Computed values

compound	space group	method	V/N [A^3/atom]
Mo2La2C3	C2/m	r²SCAN	16.5